Calculated properties

crystal & space group & method & remark & mass density [g/cm^3] & c lattice constant [Å] \\
\hline
CoCl$_{3}$ & P3$_{2}$12, no. 153 & rVV10 & doubtful: the cells may differ in a second way, such as a distortion that only some of them made, so their differences needn't come from the stated change & 3.311 & 17.11 \\